Computed values

According to r2SCAN with HSE06 band edges, Yb on GaSb(001) (remark: this method failed a lab check: a barrier's change between two contacts on one III–V crystal; this method failed a lab check: a barrier's change between two nitrides or other such compounds on Si or Ge) has an n-type barrier height of 0.22 eV and a p-type barrier height of 0.32 eV.